{"formula": "(10-10) silicon sesquioxide surface", "sg": "#190", "xc": "r²SCAN", "surface energy γ [J/m^2]": 1.37}
{"formula": "Dy6UO12", "sg": "P21/c", "xc": "r²SCAN", "volume per atom [Å³ per atom]": 14.0}
{"formula": "cesium copper gold oxide Cs2CuAuO2", "sg": "#136", "xc": "r²SCAN+U", "calculated E_gap [eV]": 1.66}
{"formula": "GeLi2P4Zn3", "sg": "#121", "xc": "r²SCAN", "volume per atom [Å³ per atom]": 17.4}
{"formula": "ordered Mg0.5Zn0.5TiO3", "sg": "#146", "xc": "r²SCAN with the gap of HSE06, with independent particles", "largest principal value of the long-wavelength refractive index n_∞": 2.17, "E_0 (Wemple-DiDomenico model) [eV]": 8.2}
{"formula": "(116) intermetallic Ag5In12Sn surface", "sg": "#97", "xc": "r²SCAN", "surface energy γ [J/m^2]": 0.50}
{"formula": "Cl3OTa", "sg": "#176", "xc": "r²SCAN+rVV10", "ΔE_f [eV per atom]": -2.02, "experiment": "Cl3OTa (phase not stated): formation enthalpy = -213.3 kcal/mol (298 K)"}
{"formula": "ordered Na0.5Li0.5BC", "sg": "#187", "xc": "r²SCAN", "volume per atom [Å³ per atom]": 8.5}
{"formula": "ordered Cd0.5Zn0.5SiAs2", "sg": "#82", "xc": "a fit to the RPA's screening (on r²SCAN's bands)", "range-separation parameter of the model dielectric function [Å⁻¹]": 1.21}
{"formula": "AsNaS4Zn", "sg": "#82", "xc": "r²SCAN", "r2SCAN electronic dielectric constant": 4.53}
{"formula": "langasite-type Ba3Fe3NbO14Si2", "xc": "Boltzmann equation in the hybrid HSE06", "coherence fraction κ_C/κ_L at 300 K (HSE06, BTE) [%]": 21.42, "phonon ⟨Γ/ω⟩ at 300 K (HSE06, BTE) [%]": 3.00}
{"formula": "gallium aluminum telluride GaAlTe5", "sg": "#82", "xc": "r²SCAN+rVV10", "density ρ [g/cm3]": 5.51, "ΔE vs. competing phases [meV per atom]": 1, "cohesive energy [eV per atom]": 3.09}